Calculated properties

[B2GP-PLYP-D3(BJ)//ωB97X-D3(BJ)] gaseous Mo(EtCp)2H, name: bis(ethylcyclopentadienyl)hydridomolybdenum (remark: not checked against measurements): vertical ionization energy = 6.03 eV, vertical electron affinity = 0.65 eV, adiabatic electron affinity = 0.85 eV, anion vertical detachment energy = 0.90 eV
[DFT-r2SCAN] O interstitial in amorphous In-Ga-O (In:Ga = 1:1), charge q = -1, O bound to two Ga atoms at 1.97 and 2.08 Å and one In atom at 2.29 Å (remark: a learned potential made the glass): Bader charge of that O = -0.97 e
[ωB97X-D3(BJ)] gaseous SbCl2(SMe)⁻, doublet, anion of: dichloro(methanethiolato)antimony: highest Hirshfeld spin population on one Cl atom = 0.05, Hirshfeld spin population on the methanethiolato ligand = 0.11
[r2SCAN+rVV10] F2 adsorbed on amorphous SiO2 with 4.1 Si-CH3 per nm², coverage 0.69 per nm², intact (remark: one small patch, and a learned potential made the glass; at best metastable, as a reacted form is lower in r2SCAN+rVV10): shortest nonbonded distance from adsorbate F to surface H = 2.48 Å, largest change in F-F bond length on adsorption = 0.007 Å